Calculated properties

## interstitial Mn inside the layer in free-standing monolayer 2H-WSe2
r2SCAN+rVV10 results
remark: the same atoms are lower as another defect; not checked against measurements
neutral formation energy referenced to α-Mn: 3.40 eV

## an adatom of Se on free-standing monolayer 2H-WS2
hybrid DFT (HSE06) results
remark: not checked against measurements
ΔHf (neutral, Δμ_Se = 0, bulk Se reference): 1.38 eV

## adatom of S on free-standing monolayer MoS2 (2H) under 2% biaxial compression
hybrid DFT (HSE06) results
remark: not checked against measurements
neutral formation energy referenced to α-S: 1.18 eV
formation energy of the neutral defect under Mo-rich conditions: 2.62 eV
formation energy of the neutral defect under S-rich conditions: 1.18 eV

## Zr on Mo's site in free-standing monolayer 2H-MoTe2
hybrid DFT (HSE06) results
remark: a lower bound, as the guest's own compounds aren't counted; not checked against measurements
E^f[D^0] at the Mo-rich limit, with hcp Zr as the Zr reservoir: -1.03 eV
E^f[D^0] at the Te-rich limit, with hcp Zr as the Zr reservoir: -2.03 eV